Simulation summary

compound  symmetry  case  theory  remark  isotropic component of the ⁹¹Zr hyperfine tensor [MHz]
monoclinic ZrO2  P21/c  La on Zr's site next to Si on Zr's site, charge 0, spin 1/2, about C1 symmetry, nucleus: Zr with 7 O at 2.06 to 2.28 Å, 2.19 Å from the atom with the most spin  r2SCAN on HSE06 geometries  a lower, rearranged state exists; the isotropic part is numerically unsure by about 3 MHz; the isotropic part lacks core polarization; in a test radical the isotropic part was over 25% off the all-electron value  6.86